DFT results

* HO$_{2}$ adsorbate on the (101) surface of α-cristobalite SiO$_{2}$ with a single silanol coverage of 4.9 per nm², undissociated, 0.61 molecules/nm²: rev-vdW-DF2//r2SCAN+rVV10 (remark: the same calculation in r2SCAN+rVV10 missed its lab check) E$_{slab}$+ads − E$_{slab}$ − E$_{ads}$,free -0.74 eV